Simulation summary

Ti4CN3 [No. 65], biaxially strained by +1% in the (100) plane, cell otherwise fixed by PW91 => density of states within about 0.2 eV of the Fermi energy 0.388 states/eV per atom
SrYPd4C4 [No. 22] by GGA-PBEsol => density of states within about 0.2 eV of the Fermi energy 0.453 states/eV per atom
ScMn2Sb2 [P-3m1] by r2SCAN meta-GGA => density of states within about 0.2 eV of the Fermi energy 0.608 states/eV per atom, max. atomic spin moment ms 3.859 μ_B
cubic Ni4N, biaxially strained by +1% in the (110) plane, cell otherwise fixed by DFT-LDA => density of states within about 0.2 eV of the Fermi energy 1.578 states/eV per atom, DOS spin polarization near EF -35.31 %, max. atomic spin moment ms 0.579 μ_B, strain energy per atom 3.058 meV/atom, avg. in-plane stress (+ = tension) 5.305 GPa
Hf5CN4 [No. 166], +1.5% axial strain along [1-100] at fixed cross-section by GGA-PBE => density of states within about 0.2 eV of the Fermi energy 0.304 states/eV per atom, strain energy per atom 3.609 meV/atom, uniaxial normal stress (compression negative) 6.577 GPa
CdCuO2 [No. 11] by GGA-PBEsol => density of states within about 0.2 eV of the Fermi energy 0.187 states/eV per atom
VAl [P-6m2] by PW91 => density of states within about 0.2 eV of the Fermi energy 0.713 states/eV per atom, avg. Fermi velocity vF 3.539 10⁵ m/s
AsSe [No. 225] by DFT-LDA (remark: doubtful) => density of states within about 0.2 eV of the Fermi energy 0.586 states/eV per atom, avg. Fermi velocity vF 13.44 10⁵ m/s